orthorhombic Fe2MnNi7Pd2 [Pmm2, No. 25] by MACE-MPA-0 (machine-learned potential) → lowest optical phonon at the zone centre (negative if imaginary) 95.06 cm⁻¹